Crystal; System; Method; Remark; Shortest Hf–O bond length [Å]; Longest Hf-O bond distance [Å]; d(Hf–O_ads) [Å]
hydroxylated monoclinic HfO2(-111), with 2.3 terminal OH and 2.3 bridging OH per nm²; "surface Hf atom (bonded to 6 O, and to O of the adsorbate; 2.0 Å below the adsorbate-free surface's top heavy atom) beside reacted SiMe3(OMe) (split into C3H9Si (on O) and CH3O (on Hf)), coverage 0.76 per nm²"; r2SCAN+rVV10; other products may be lower; 2.08; 2.27; 2.06